PdAuAgIn intermetallic (space group F$\bar{4}$3m, no. 216), -0.75% isotropic strain within the (111) plane / DFT (PBE) / density of states within about 0.2 eV of the Fermi energy: 0.304 states/eV per atom / avg. Fermi velocity v$_{F}$: 12.07 10⁵ m/s
Pd$_{3}$Ag$_{2}$CuSn$_{2}$ intermetallic (space group Pmm2, no. 25) / LDA (VWN) / density of states within about 0.2 eV of the Fermi energy: 0.388 states/eV per atom
TlAuSe (space group P4/mmm), at 15 GPa / PBE+SOC / density of states within about 0.2 eV of the Fermi energy: 0.373 states/eV per atom
GeBiGaTe4 (space group I-4m2) / DFT (PBE) / density of states within about 0.2 eV of the Fermi energy: 0.561 states/eV per atom
In (space group I41/amd) / TPSS / density of states within about 0.2 eV of the Fermi energy: 0.522 states/eV per atom / avg. Fermi velocity v$_{F}$: 13.40 10⁵ m/s
manganese copper phosphide MnCuP (space group P$\bar{6}$2m, no. 189) / rev-vdW-DF2 / density of states within about 0.2 eV of the Fermi energy: 0.681 states/eV per atom / spin polarization near E$_{F}$: -3.51 % / largest local spin magnetic moment μ$_{spin}$: 2.512 μ_B
PtAgCu3 (space group R3m), +2.4% biaxial strain in the (11-20) plane / PW91 / density of states within about 0.2 eV of the Fermi energy: 0.342 states/eV per atom
molybdenum nickel germanide MoNiGe$_{4}$ (space group R$\bar{3}$m, no. 166) / WC / density of states within about 0.2 eV of the Fermi energy: 0.459 states/eV per atom
gadolinium scandium silicide GdScSi$_{4}$ (space group I$\bar{4}$m2, no. 119) / DFT-LDA / density of states within about 0.2 eV of the Fermi energy: 0.446 states/eV per atom / spin polarization near E$_{F}$: -21.00 % / largest local spin magnetic moment μ$_{spin}$: 6.837 μ_B
ordered W$_{0.5}$Mo$_{0.5}$Se$_{3}$ (space group P4/mmm, no. 123), pressure: 4 GPa / DFT (PBE) (remark: doubtful) / density of states within about 0.2 eV of the Fermi energy: 0.650 states/eV per atom
MoReTe4 (space group Cm) / optB88-vdW / density of states within about 0.2 eV of the Fermi energy: 0.438 states/eV per atom
copper tin oxide CuSnO$_{2}$ (space group P4mm, no. 99) / r²SCAN+rVV10 / density of states within about 0.2 eV of the Fermi energy: 0.272 states/eV per atom / avg. Fermi velocity v$_{F}$: 4.622 10⁵ m/s
Si2CGe (space group P3m1) / PBE+D3 / density of states within about 0.2 eV of the Fermi energy: 0.257 states/eV per atom
BiRuAl2Se6 (space group R3), at 5 GPa / vdW-DF-cx / density of states within about 0.2 eV of the Fermi energy: 0.492 states/eV per atom
InSn intermetallic (space group P3m1, no. 156) / WC+SOC / density of states within about 0.2 eV of the Fermi energy: 0.489 states/eV per atom / avg. Fermi velocity v$_{F}$: 9.455 10⁵ m/s
Pt$_{4}$AgCuIn$_{2}$ intermetallic (space group P4/mmm, no. 123), uniaxial strain ε = -4.5% along [110] / DFT-LDA / density of states within about 0.2 eV of the Fermi energy: 0.253 states/eV per atom / E(ε) − E(0): 25.60 meV per atom / uniaxial stress (tension positive): -12.64 GPa
rubidium carbide RbC$_{8}$ (space group P6/mmm, no. 191) / DFT-LDA / density of states within about 0.2 eV of the Fermi energy: 0.235 states/eV per atom
MnFe$_{3}$ intermetallic (space group Pm$\bar{3}$m, no. 221), ε$_{biax}$ = +1.5% in the (001) plane, all other strains zero / DFT (PBE) (remark: doubtful) / density of states within about 0.2 eV of the Fermi energy: 1.734 states/eV per atom / avg. Fermi velocity v$_{F}$: 2.578 10⁵ m/s / E(ε) − E(0): 9.718 meV per atom / mean in-plane stress (negative in compression): 8.744 GPa
titanium sulfide TiS$_{2}$ (space group P$\bar{3}$m1, no. 164), uniaxial strain ε = +2.25% along [11$\bar{2}$0] / WC (remark: doubtful) / density of states within about 0.2 eV of the Fermi energy: 0.180 states/eV per atom
Ni$_{3}$Pd intermetallic (space group Pmmn, no. 59) / SCAN / density of states within about 0.2 eV of the Fermi energy: 0.676 states/eV per atom / spin polarization near E$_{F}$: -61.76 % / largest local spin magnetic moment μ$_{spin}$: 0.923 μ_B
tantalum tungsten carbide Ta$_{3}$W$_{2}$C$_{5}$ (space group C2/m, no. 12), -3% isotropic strain within the (001) plane / DFT (PBEsol) / density of states within about 0.2 eV of the Fermi energy: 0.356 states/eV per atom / E(ε) − E(0): 47.41 meV per atom / mean in-plane stress (negative in compression): -24.13 GPa
Ag5Al3 (space group C2), on the lattice of Mg5Al3 / DFT-LDA (remark: doubtful) / density of states within about 0.2 eV of the Fermi energy: 0.388 states/eV per atom
B2 AlPd (space group Pm$\bar{3}$m, no. 221), uniaxial strain ε = +0.8% along [110] / DFT (r2SCAN) / density of states within about 0.2 eV of the Fermi energy: 0.298 states/eV per atom
TmYAg$_{2}$ intermetallic (space group Fm$\bar{3}$m, no. 225) / PW91 / density of states within about 0.2 eV of the Fermi energy: 3.514 states/eV per atom / avg. Fermi velocity v$_{F}$: 1.073 10⁵ m/s / spin polarization near E$_{F}$: -81.43 % / largest local spin magnetic moment μ$_{spin}$: 1.278 μ_B
ruthenium tungsten oxide RuWO$_{5}$ (space group I4mm, no. 107) / r²SCAN+rVV10 / density of states within about 0.2 eV of the Fermi energy: 0.363 states/eV per atom / spin polarization near E$_{F}$: -39.60 % / largest local spin magnetic moment μ$_{spin}$: 0.986 μ_B
RuRh intermetallic (space group P$\bar{3}$m1, no. 164) / SCAN / density of states within about 0.2 eV of the Fermi energy: 0.952 states/eV per atom / avg. Fermi velocity v$_{F}$: 4.765 10⁵ m/s
MnFeCoNi (space group Pmm2) / DFT (r2SCAN) / density of states within about 0.2 eV of the Fermi energy: 0.732 states/eV per atom / avg. Fermi velocity v$_{F}$: 3.328 10⁵ m/s / spin polarization near E$_{F}$: -49.68 % / largest local spin magnetic moment μ$_{spin}$: 3.250 μ_B
strontium iron vanadium oxide Sr$_{2}$FeVO$_{6}$ (space group P4/mmm, no. 123), pressure: 4 GPa / DFT (PBEsol) / density of states within about 0.2 eV of the Fermi energy: 0.263 states/eV per atom / spin polarization near E$_{F}$: -33.05 % / largest local spin magnetic moment μ$_{spin}$: 2.566 μ_B
ordered Ta$_{0.5}$Nb$_{0.5}$P (space group Pmm2, no. 25), -2% isotropic strain within the (001) plane / DFT-LDA (remark: doubtful) / density of states within about 0.2 eV of the Fermi energy: 0.120 states/eV per atom
Fe$_{2}$PtNi$_{5}$ intermetallic (space group Pmmm, no. 47) / MS2 / density of states within about 0.2 eV of the Fermi energy: 0.613 states/eV per atom / spin polarization near E$_{F}$: -52.49 % / largest local spin magnetic moment μ$_{spin}$: 3.163 μ_B
TaMoN2 (space group Pmm2), on the lattice of TaNbN2 / DFT (PBEsol) / density of states within about 0.2 eV of the Fermi energy: 0.412 states/eV per atom / avg. Fermi velocity v$_{F}$: 4.167 10⁵ m/s
palladium cobalt nickel germanide Pd$_{2}$CoNiGe$_{2}$ (space group P$\bar{6}$m2, no. 187) / revPBE / density of states within about 0.2 eV of the Fermi energy: 0.588 states/eV per atom